Simulation summary

clean (110) facet of W, reaction Mo(cht)(CO)3 → C10H7MoO3* + H* (by C-H scission; Mo(cht)(CO)3 = tricarbonyl(cycloheptatriene)molybdenum) at a full inhibitor layer of butanethiol (bound by BuSH → C4H9S* + ½ H2; 6.1 per nm²), in-plane cell area 1.48 nm² | rev-vdW-DF2//r2SCAN+rVV10 (remark: not checked against measurements; from a constrained structure, not a true saddle; the inhibitors move aside, over an unknown barrier) | apparent barrier (transition state vs. separated reactants): 7.28 eV | shift of the transition-state energy by the inhibitor, inhibited less uninhibited surface, each at its best site: 12.53 eV
amorphous HfO2 with 6.7 OH per nm², reaction [C6H5O3P]H* + HfCl4 → [C6H5O3P]HfCl3* + HCl at a full inhibitor layer of phenylphosphonic acid (bound by PhPO3H2 + OH* → PC6H5O3* + H* + H2O; 3.3 per nm²), less one molecule per cell,, 1.19 nm² cell, gas at 10 Pa | transition-state theory on ωB97M-V//r2SCAN+rVV10 (remark: not checked against measurements; one patch of a glass that a learned potential made; with estimated vibrations) | Arrhenius parameter E_a for the rate constant from the adsorbed state at 250 °C: 0.76 eV | log10 k_fwd (k_fwd in s⁻¹, adsorbed reactant) at 250 °C: 5.8 | log10 k_r (reverse reaction, k_r in s⁻¹) at 250 °C: 9.5 | Arrhenius activation energy of the gaseous product's desorption step, 250 °C: 0.30 eV | log10 of the desorption rate constant of the gaseous product in s⁻¹ at 250 °C: 13.0 | log10 of the fraction of impinging molecules that react at 250 °C: 0.0
clean (111) facet of Cu, reaction Si2Cl6 → Si(SiCl3)Cl2* + Cl* at a full inhibitor layer of aniline (bound by aniline → C6H6N* + ½ H2; 5.4 per nm²), cell footprint 1.48 nm², gas pressure set to 10 Pa | transition-state theory on r2SCAN+rVV10 (remark: not checked against measurements; a surface atom is drawn up, over an unknown barrier; from a constrained structure, not a true saddle; its electronic state is in doubt; the final products' energy is unknown; with estimated vibrations) | log10(net TOF / s⁻¹) at 250 °C, without competing reactions: -27.4 | log10(net TOF / s⁻¹) at 400 °C, without competing reactions: -21.3 | log10(net TOF / s⁻¹) at 550 °C, without competing reactions: -17.4
bare Ru(0001), tricarbonyl(trimethylenemethane)ruthenium adsorbed on a full inhibitor layer of octylphosphonic acid (bound by OctPO3H2 → PC8H18O3* + ½ H2; 5.7 per nm²), 1.57 nm² cell, gas at 10 Pa | transition-state theory on r2SCAN+rVV10 (remark: not checked against measurements; with estimated vibrations) | log10 of the equilibrium fractional coverage by the intact molecule at 250 °C, ignoring reactions: -11.2
amorphous SiO2 surface bearing 4.1 OH groups per nm², reaction Ru(tmm)(CO)3 → Ru(tmm)(CO)2* + CO (Ru(tmm)(CO)3 = tricarbonyl(trimethylenemethane)ruthenium) at a full inhibitor layer of 1,3-diisopropylimidazol-2-ylidene (bound by IiPr + H* → C9H17N2*; 0.7 per nm²), in-plane cell area 1.45 nm² | HSE06-D3(BJ)//r2SCAN+rVV10 (remark: not checked against measurements; an unconfirmed saddle; one patch of a glass that a learned potential made; the slab has a lower form) | apparent barrier (transition state vs. separated reactants): 1.13 eV | transition-state energy relative to the adsorbed state: 1.83 eV | shift of the transition-state energy by the inhibitor, inhibited less uninhibited surface, each at its best site: 0.19 eV
bare TiN(100), MoO2Cl2 adsorbed on a full inhibitor layer of p-toluidine (bound by toluidine → C7H8N* + ½ H2; 5.6 per nm²), less one molecule per cell,, 1.78 nm² cell | rev-vdW-DF2//r2SCAN+rVV10 (remark: not checked against measurements; it binds more strongly between the inhibitors) | adsorption energy for molecular (undissociated) adsorption, negative if favorable: -0.48 eV